H-terminated Ge(110) with one H per top-layer Ge atom, etch step (*Ge)(*GeH)GeF2 + F(g) → (*GeH)GeF3 + *Ge• (F• breaking the Ge-Ge back bond; once the site has reacted with 1 HF), lateral cell area of 1.36 nm²
functional: r2SCAN+rVV10
r(Ge–F) for the newly formed bond, product: 1.73 Å